Zn2LiGaSe4 (space group Amm2, orthorhombic)
functional: MACE-MPA-0 (machine-learned potential)
bulk elastic modulus: 40 GPa